Formula & Symmetry & Functional & Formation energy [eV/atom] \\
\hline
CdB2O4 & P21/c, #14 & hybrid DFT (HSE06) & -2.1 \\
HgTa3Te6 & P-3m1 & r2SCAN+rVV10 & -0.3 \\
BiTh3N3 & P63mc & DFT (PBE) & -1.3 \\
Li2SrCaH6 & Fm-3m, #225 & r2SCAN+rVV10 & -0.6 \\
KHSiO3 & Cmce, #64 & r2SCAN+rVV10 & -2.4 \\
Mn3FeIr6 & P4/mmm, #123 & DFT (r2SCAN) & -0.3 \\
Ba2Nb5O9 & P4/mmm, #123 & DFT (r2SCAN) & -2.8 \\
LuAlO3 & P63/mmc, #194 & hybrid DFT (HSE06) & -3.3 \\
Rb2NaMoF6 & Fm-3m, #225 & r2SCAN+U & -3.0 \\
TlAuF4 & I4/mcm, #140 & r2SCAN+rVV10 & -1.6 \\
Au3PSe & R3m, #160 & rev-vdW-DF2 & -0.1 \\
BaAu2O4 & Fmmm, #69 & DFT (r2SCAN) & -1.1 \\
ThP2 & P4/nmm & DFT (r2SCAN) & -1.2 \\
LaZnSn & P63mc, #186 & DFT (r2SCAN) & -0.7 \\
Fe3Rh & P4/mmm & DFT (r2SCAN) & -0.2 \\
Mn2InAsTe & I4mm & r2SCAN+rVV10 & -0.3 \\
Fe3Cr5S12 & P-3, #147 & DFT (r2SCAN) & -0.8 \\
K2F5 & C2/m & r2SCAN+rVV10 & -1.8 \\
LaThAl2 & I-4m2, #119 & DFT (r2SCAN) & -0.4 \\
Rb9Rh2O9 & C2/m, #12 & DFT (r2SCAN) & -1.2 \\
U2Ru2Sn & P4/mbm, #127 & DFT (r2SCAN) & -0.4 \\
CsCuF6 & R-3m, #166 & DFT (r2SCAN) & -1.6 \\
InAl2P3 & P3m1, #156 & r2SCANh & -0.6 \\
LiAlC & P63mc, #186 & r2SCAN+rVV10 & -0.1 \\
CsCuWS4 & I-4, #82 & r2SCAN+rVV10 & -0.9 \\
Li3ZnScS4 & Pm, #6 & DFT (PBEsol) & -1.4 \\
Cu4VPCl6 & F-43m, #216 & r2SCAN+U & -0.7 \\
MnFeF5 & C2/c, #15 & r2SCAN+U & -2.7 \\
Lu2Hf2O7 & P-4m2, #115 & r2SCAN+rVV10 & -3.7 \\
NaLi3Rh2Bi2 & P-4m2, #115 & DFT (r2SCAN) & -0.3 \\
Ba3VO5 & P4/mmm, #123 & r2SCAN+U & -2.9 \\
K2CuCrF6 & Fm-3m, #225 & DFT (r2SCAN) & -2.8 \\